Calculated properties

Ni$_{3}$W (I4/mmm, no. 139); DFT-r2SCAN; volumetric mass density 12.90 g/cm³; energy above the lowest-energy combination of other phases 28 meV/atom; atomization energy per atom 5.52 eV/atom; total DOS at the Fermi energy 0.68 per eV per atom
Sn$_{18}$PtZr$_{30}$Si$_{5}$ (R$\bar{3}$m, no. 166); DFT-r2SCAN; volumetric mass density 7.51 g/cm³; energy above the lowest-energy combination of other phases 5 meV/atom; atomization energy per atom 5.56 eV/atom; total DOS at the Fermi energy 0.56 per eV per atom
Al$_{7}$Cu$_{4}$TmO$_{16}$ (P2/m, no. 10); r²SCAN+U; volumetric mass density 5.23 g/cm³; energy above the lowest-energy combination of other phases 112 meV/atom
HoPt8 (I4/mmm); DFT-r2SCAN; volumetric mass density 19.86 g/cm³; energy above the lowest-energy combination of other phases 22 meV/atom; total DOS at the Fermi energy 1.07 per eV per atom
Bi$_{8}$Ge$_{7}$RuTe$_{20}$ (Cm, no. 8); r²SCAN+rVV10; volumetric mass density 7.25 g/cm³; energy above the lowest-energy combination of other phases 79 meV/atom; atomization energy per atom 3.07 eV/atom
PuBaO$_{3}$ (Pm$\bar{3}$m, no. 221); r²SCAN+rVV10; volumetric mass density 8.50 g/cm³; energy above the lowest-energy combination of other phases 47 meV/atom; atomization energy per atom 6.24 eV/atom; vs experimental value: density 8.52 g/cm³ (cubic)
Ta$_{2}$InSe$_{2}$S$_{2}$ (Imm2, no. 44); DFT-r2SCAN; volumetric mass density 7.17 g/cm³; energy above the lowest-energy combination of other phases 10 meV/atom; atomization energy per atom 5.16 eV/atom; total DOS at the Fermi energy 0.34 per eV per atom
TaGaSr$_{2}$O$_{6}$ (I4/m, no. 87); DFT-r2SCAN; volumetric mass density 7.07 g/cm³; energy above the lowest-energy combination of other phases -35 meV/atom; atomization energy per atom 6.19 eV/atom